Calculated properties

formula, space group, system, functional, remark, result
Zn13Al2Cd9O24, P31m, intermediate pair, DFT-PBEsol, "doubtful: the moment doesn't fit the electron count, so bands are partly filled on this k-mesh", net spin moment of the cell 0.848 μB; largest spin moment on one atom 0.021 μB
La3Pt2Ge4, C2/m, -, DFT-PBEsol, -, formation energy -1.0 eV per atom
In2MnTeO8, Cmmm, "Tl substituting for In, 25% Tl", DFT-PBEsol, -, net spin moment of the cell 6 μB; largest spin moment on one atom 2.506 μB
TiZrHf3Se9Cl, -, "two-dimensional structure, two dopants in close proximity", DFT (r2SCAN), doubtful, work function 5.0 eV
Cu6La2P3, P-62m, -, DFT (r2SCAN), -, lattice constant a 7.223 Å; lattice constant c 3.997 Å; density 6.915 g/cm³; mean distance to the nearest neighbour 2.475 Å; shortest distance between two atoms 2.338 Å
Ru4VTa2Sc, P4/mmm, -, rMS-RPBEl, -, net magnetic moment 0.2 μB per atom
NbRuO4, P-42_1m, "F_O defect (next to 1 Nb and 2 Ru), site fraction 1/16", hybrid DFT (HSE06), doubtful: the cell isn't fully relaxed, density of states within about 0.4 eV of the Fermi level 0.206 states/eV per atom
In3Ag7, C2/m, -, PET-OMat-S (machine-learned potential), -, bulk modulus 69 GPa
Y2La2Ge2O, I4/mmm, "N_O defect, site fraction 1/5", DFT (r2SCAN), -, lattice constant a 4.585 Å; lattice constant c 16.33 Å; mean distance from the doped site to its 4 nearest neighbours 2.281 Å; change in volume per atom 0.377 %
Rh2AsSb, P21/c, "(001) surface, 8.7 Å film", r2SCAN+SOC, doubtful: it includes the strain energy of another functional's geometry, surface energy 1.5 J/m²
Cu2LaP2, P-3m1, "(10-11) slab, 12.1 Å thin film", r2SCAN+rVV10, -, density of states within about 0.2 eV of the Fermi level 0.659 states/eV per atom
wolframite indium niobate, -, "Ir_Nb defect, site fraction 1/4", DFT-PBEsol, -, substitution energy 7.9 eV
ZrAl3, C2/m, "Hf substituting for Zr, 1 in 8", DFT-PBEsol, -, density of states within about 0.4 eV of the Fermi level 0.263 states/eV per atom
Ti2NiO5, Cmcm, "P_O defect (next to 1 Ni and 3 Ti), site fraction 1/30", hybrid DFT (HSE06), -, calculated widest gap near the Fermi level 1.897 eV; calculated gap between filled and empty levels 1.897 eV; net spin moment of the cell 11 μB; largest spin moment on one atom 1.726 μB
ZnCd3STeSe2, Amm2, -, BEEF-vdW, -, transverse speed of sound in a polycrystal 1.662 km/s; elastic Debye temperature 180.1 K
Ir3S8, R-3, "O substituting for S (3-fold site), 1 in 24", r2SCAN+SOC, -, density of states within about 0.4 eV of the Fermi level 0.214 states/eV per atom
CrMoV2, Fm-3m, "(110) slab, 6.3 Å thin film", DFT (LDA), -, work function 5.0 eV
SnTi2Mg, P4/mmm, "In_Mg defect, site fraction 1/8", vdW-DF2, doubtful: it includes the strain energy of another functional's geometry, substitution energy 0.4 eV
Ni4YbP2, P4_2/mnm, "V_P^0 defect, 28 atoms per supercell", DFT-PBEsol, -, density of states within about 0.4 eV of the Fermi level 1.840 states/eV per atom
Sr2SbBr, R-3m, "(11-20) slab, 11.9 Å thin film", hybrid DFT (HSE06), -, calculated smallest direct gap 1.263 eV
AgNbSe3, Cmcm, "(100) surface, 3.5 Å film", DFT (r2SCAN), -, mean distance to the nearest neighbour 2.532 Å; distance between the film's outermost nuclei 3.209 Å; shortest distance between two atoms 2.372 Å
NiSr2O3Cl, P4/nmm, "(100) slab, 7.6 Å thin film", DFT (LDA), doubtful: it includes the strain energy of another functional's geometry, surface energy 1.1 J/m²
K2TaSnO6, Fm-3m, "neutral O vacancy, 30-atom cell", HISS, -, density of states within about 0.4 eV of the Fermi level 0.221 states/eV per atom
CuMgBa, P4/nmm, -, hybrid DFT (HSE06), -, calculated band gap 0.0 eV